Within AM05, the (010) AuZn₅ surface (P2₁/m, No. 11) (8.0 Å film) is found to have a workfunction of 3.5 eV.